Task: estimate the DFT-HSE06 result for TiZnAl (Immm) (remark: doubtful: it includes the strain energy of another functional's geometry).
Answer: ΔEf -0.32 eV per atom

Task: estimate the vdW-DF-cx result for Sn₂SrBaN₄ (I4̄, No. 82) (uniaxial strain ε = -0.5% along [110]).
Answer: computed band gap 1.17 eV

Q: What does DFT-HSE06 give for ordered W₀.₂₅Mo₀.₇₅N (Pmm2, No. 25)?
A: The computed band gap is 0.00 eV.

Task: estimate the DFT (LDA) result for antifluorite Na2S (Fm-3m).
Answer: K0 34 GPa
In experiments on it, the bulk modulus is 49.4 GPa (antifluorite, isothermal, literature value used as model input).

Task: estimate the SevenNet-l3i5 (machine-learned potential) result for InNaAg₂Br₄ (P2/m, No. 10) (remark: doubtful: it relaxed to a cell whose proportions differ from the given one's by over 8%).
Answer: cell volume per atom 29.5 Å³/atom

Task: estimate the DFT-PBEsol result for Sc₄P₃Se (Pm3̄m, No. 221).
Answer: Poisson's ratio (Hill) 0.231, polycrystalline longitudinal sound velocity 6.997 km/s, isotropic aggregate VS 4.138 km/s and θD from elastic constants 516.5 K

Q: What does DFT-PBEsol give for Nb₂SrKO₆ (P4/mmm, No. 123)?
A: The C33 is 401.6 GPa, the C44 is 83.92 GPa, the Poisson's ratio (Hill) is 0.264, the polycrystalline longitudinal sound velocity is 7.944 km/s, the isotropic aggregate VS is 4.500 km/s and the θD from elastic constants is 636.7 K.

Task: estimate the DFT-r2SCAN result for Tl₂CdCl₂ (I4/mmm, No. 139).
Answer: average high-frequency dielectric constant 4.796 and n∞ (orientational average) 2.190

Task: estimate the BLYP result for Cu₂CaSiS₄ (I4̄2m, No. 121) (uniaxial strain ε = +0.8% along [100]).
Answer: cell volume per atom 21.4 Å³/atom

Q: What does r2SCAN+rVV10 give for MgNiIn (I4mm) (remark: doubtful: it includes the strain energy of another functional's geometry)?
A: The ΔEf is -0.14 eV per atom.

Task: estimate the DFT-PBEsol result for GaBP₂ (P4̄m2, No. 115) (uniaxial strain ε = +1% along [001]).
Answer: lowest optical phonon frequency at Γ (imaginary shown as negative) 162.2 cm⁻¹, κl,avg (300 K) 77.03 W/(m·K), lattice thermal conductivity perpendicular to the c axis at 300 K 84.69 W/(m·K), κph ∥ c at 300 K 61.70 W/(m·K) and average κL at 300 K (isotopically pure) 84.16 W/(m·K)

Task: estimate the DFT-r2SCAN result for InCa₂CsCl₆ (R3, No. 146).
Answer: electron band mass 0.64 m_0

Q: What does GW (G0W0 from r2SCAN) give for HgCd₃S₃Te (R3m, No. 160)?
A: The computed minimum direct band gap is 1.172 eV.

Task: estimate the DFT (LDA) result for Hf₃Ti₂CN₄ (P6̄m2, No. 187) (remark: doubtful: it includes the strain energy of another functional's geometry).
Answer: ΔEf -1.65 eV per atom

Task: estimate the OFR2 result for Al₃NiW₂ (R3̄m, No. 166) (ε = -4.5% along [0001], all other strain components zero).
Answer: electronic DOS in a window of about ±0.2 eV centered on the Fermi energy 0.380 states/eV per atom, strain-induced change in total energy 46.50 meV atom⁻¹ and uniaxial stress (tension positive) -25.26 GPa

Q: What does r2SCAN+SOC give for Al₄ZrSc (F4̄3m, No. 216) (in the unit cell of ScZrGa₄)?
A: The electronic DOS in a window of about ±0.2 eV centered on the Fermi energy is 0.348 states/eV per atom.

Q: What does DFT (LDA) give for SnAu₂Sb (R3m, No. 160) (remark: doubtful: it includes the strain energy of another functional's geometry)?
A: The ΔEf is -0.06 eV per atom.

Q: What does DFT-HSE06 give for NbLa₂KO₆ (C2/m, No. 12) (+3% equibiaxial strain in (010))?
A: The maximum first-shell La–neighbour separation r_max is 2.818 Å and the relative change in the (010) interplanar spacing is -1.209 %.

Task: estimate the optB88-vdW result for AuMg₃N (Pm3̄m, No. 221).
Answer: electronic DOS in a window of about ±0.2 eV centered on the Fermi energy 0.274 states/eV per atom, GH 51.28 GPa, Young's modulus (Voigt–Reuss–Hill average) 129.3 GPa, C11 152.1 GPa, C12 58.89 GPa and C44 54.67 GPa

Q: What does DFT-PBEsol give for Ag₂PbSe₂ (P3̄m1, No. 164)?
A: The K0 is 62 GPa.

Task: estimate the SOGGA11 result for Ga₂CuLaCd (I4̄m2, No. 119).
Answer: cell volume per atom 21.6 Å³/atom

Task: estimate the HSE12s result for VC₂ (P6/mmm, No. 191) (in the unit cell of VB₂).
Answer: magnetic moment per atom 0.50 μ_B/atom

Task: estimate the DFT-r2SCAN result for ZnMoN2 (P63/mmc) (-0.5% biaxial strain in the (0001) plane).
Answer: length of lattice vector a 2.894 Å, length of lattice vector c 10.74 Å, theoretical density 8.067 g cm⁻³, average nearest-neighbour interatomic distance 2.129 Å, shortest Mo–neighbor distance in the first coordination shell 2.114 Å and maximum first-shell Mo–neighbour separation r_max 2.114 Å

Task: estimate the SCAN+rVV10 result for SnCl₃ (R3̄, No. 148).
Answer: cell volume per atom 32.9 Å³/atom